[HISS] oxygen vacancy with 2 neighboring O replaced by 2 N near the interface between amorphous SiO2 and amorphous InGaZnO4 (model 2), d_int = 6.6 Å (in a-InGaZnO4, from interface #1) (remark: one site in one model; shallow levels aren't counted; the defect moves or rebonds away from this site; includes a wider rearrangement of the stack): equilibrium charge state for EF = E_VBM of a-InGaZnO4 = 4 e, q at EF = E_CBM of amorphous InGaZnO4 = 0.00 e